| Compound | Symmetry | System | Theory | Remark | Result |
|---|---|---|---|---|---|
| rhenium | P63/mmc, #194 | vacancy-mediated Mo diffusion, replacing rhenium, with a rhenium-site vacancy as its partner | r2SCAN meta-GGA | not checked against measurements | migration barrier within the (001) plane 1.62 eV; Em (3D), upper bound 1.69 eV; maximum saddle-point energy of the dopant-moving jumps, with the lowest dopant–vacancy pair as zero 0.75 eV; vacancy–solute binding energy, positive for attraction 0.14 eV |
| gas-phase reaction HfCp(NMe2)3 + NH3 → HfCp(NH2)(NMe2)2 + HNMe2 | - | - | r2SCAN-D4//PBE0-D3(BJ) | not checked against measurements | ΔrH(298 K) 0.0 kJ/mol |